DFT results

Sn3Pt2IrRu3Ti3 in Imm2, #44 by r²SCAN → atomic volume 15.8 Å³ per atom
BiAlNi2Ti2(110) slab in I-42d, #122, 8.3 Å thick film by LDA (remark: doubtful: it includes the strain energy of another functional's geometry) → surface energy γ 1.94 J/m^2